Calculated properties

CaFeMnGe2 (I-4m2) was studied in PET-OMat-S (machine-learned potential), where its lowest zone-center optical phonon frequency (negative if imaginary) equals 107.2 cm-1. LiAgGa2Se4 (I-4) was studied in PBEsol (remark: without LO-TO splitting), where its highest-frequency Γ mode without LO–TO splitting equals 338 cm-1. HgZnSTe (R3m) was studied in Stillinger-Weber (force field), where its average volume per atom equals 26.3 Å^3/atom. HfZn₃ (Pm3̄m) was studied in optB88-vdW, where its average volume per atom equals 16.4 Å^3/atom. ordered Cd₀.₅Zn₀.₅Se (P3m1) was studied in PET-OMAD-S (machine-learned potential), where its average volume per atom equals 25.2 Å^3/atom. IGZO (InGaZnO₄) (R3m) (+1% biaxial strain in the (10-10) plane) was studied in LDA, where its average volume per atom equals 11.5 Å^3/atom. Within LDA+U, VF₂Cl₂ (P2/c) (at 3 GPa) is found to have a net magnetic moment μ of 0.20 μB/atom. Within LDA, NbWVC3 (Amm2) is found to have an electronic DOS in a window of about ±0.2 eV centered on the Fermi energy of 0.729 states/eV per atom. Within rMS-RPBEl, dinickel boride (Ni₂B) (P6₃/mmc) is found to have an E_form of -0.08 eV per atom. As measured, Ni2B (tetragonal, I4/mcm) has a formation enthalpy of -63.8 kJ/mol, or -0.22 eV/atom (298 K). Within PBEsol, Ta₅Co (P2/m) (remark: doubtful: it relaxed to a cell whose proportions differ from the given one's by over 8%) is found to have an average volume per atom of 16.4 Å^3/atom. Within PET-OMat-S (machine-learned potential), Cd3ZnS3Se (R3m) is found to have an average volume per atom of 25.4 Å^3/atom. alpha-Ga2O3 (R-3c) was studied in HSEsol, where its calculated lowest direct band-gap energy E_dir equals 4.711 eV. As measured, it has a smallest direct gap of 5.32 eV (corundum). Ge₂N₂O (Cmc2₁) (+1.6% biaxial strain in the (001) plane) was studied in PBEsol (remark: without LO-TO splitting), where its highest-frequency Γ mode without LO–TO splitting equals 872 cm-1. Within MACE-MPA-0 (machine-learned potential), HfNbCr4 (F-43m) (+3% biaxial strain in the (110) plane, other dimensions held) is found to have a strain-induced change in total energy of 36.28 meV atom⁻¹ and a mean in-plane stress (negative in compression) of 12.56 GPa. Al₅N₂As₃ (Imm2) was studied in LDA, where its electronic DOS in a window of about ±0.2 eV centered on the Fermi energy equals 0.054 states/eV per atom. NbPd₂ (Immm) was studied in r2SCAN, where its lowest zone-center optical phonon frequency (negative if imaginary) equals 133.6 cm-1. Hf₂ZrSe₄Te₂ (P3m1) (at 3 GPa) was studied in rev-vdW-DF2, where its electronic DOS in a window of about ±0.2 eV centered on the Fermi energy equals 0.255 states/eV per atom. ordered K₀.₅Na₀.₅TlO (Cm) was studied in r2SCAN, where its average volume per atom equals 22.0 Å^3/atom. Within PBEsol, Ca₄AsSeSCl (I4̄m2) (+1% uniaxial strain along [100], other dimensions held) is found to have a calculated band gap E_g of 1.26 eV. Within PET-MAD-S 1.6 (machine-learned potential), Pd₅Ga (P6̄2m) is found to have an E_form of -0.32 eV per atom. Within PBEsol, NaGaSe₂ (I4̄2d) is found to have an average volume per atom of 26.1 Å^3/atom. MoRu₃Ge₂ (P4/mmm) was studied in PBEsol, where its bulk modulus B_0 equals 265 GPa. Within PBEsol, ordered Ta₀.₂Nb₀.₈ (R3̄m) is found to have a bulk modulus B_0 of 187 GPa. In₂SSe₂ (Cc) was studied in r2SCAN, where its average nearest-neighbor distance equals 2.495 Å, its a-axis length equals 12.27 Å, its unit-cell edge length b equals 7.079 Å, its c-axis lattice parameter equals 7.872 Å, its conventional-cell β equals 121.3 deg and its average nearest-neighbor distance at the 4-coordinate In site equals 2.581 Å. ordered Cd₀.₂₅Hg₀.₇₅S₀.₇₅Se₀.₂₅ (R3m) was studied in HSE06, where its E_form equals -0.39 eV per atom. Ti₄GePN₂ (P6̄m2) (on the lattice of V4GePN2) was studied in HSE06, where its calculated band gap E_g equals 0.00 eV. Within SevenNet-0 (machine-learned potential), MgGa₅ (P6̄2m) (remark: without LO-TO splitting) is found to have a highest-frequency Γ mode without LO–TO splitting of 173 cm-1. MgCd2S2Te (P3m1) (at 1.5 GPa) was studied in AM05, where its average volume per atom equals 26.6 Å^3/atom. cesium hexachloroniobate(V) (CsNbCl₆) (R3̄) was studied in PBEsol, where its C33 equals 27.67 GPa, its C44 equals 4.60 GPa and its Poisson's ratio (Voigt–Reuss–Hill average) equals 0.275. CoNiGe₄ (R3̄m) (at 2.5 GPa) was studied in LDA, where its electronic DOS in a window of about ±0.2 eV centered on the Fermi energy equals 0.301 states/eV per atom. Within r2SCAN+D3(BJ), ScZnRhO₄ (Imma) (+1.5% biaxial strain in the (100) plane) (remark: without LO-TO splitting) is found to have a highest-frequency Γ mode without LO–TO splitting of 647 cm-1. Within PBEsol, CaMg2CdO4 (Cmmm) is found to have an average volume per atom of 11.6 Å^3/atom.